Calculated properties

compound	symmetry	theory	result
La₂Pt₃Ga₄Sn	No. 115	r2SCAN	Ga 4s electron count per atom (filled states) 1.1; occupied Ga 4s band centre relative to E_F -6.70 eV; Ga 4p electron count per atom (filled states) 2.1; occupied Ga 4p band centre relative to E_F -3.17 eV; Sn 5s electron count per atom (filled states) 1.2; occupied Sn 5s band centre relative to E_F -8.00 eV
FeCoPdPt	No. 119	r2SCAN	Im ε_inter at ħω = 3 eV 14; Im ε_inter at ħω = 5 eV 6.9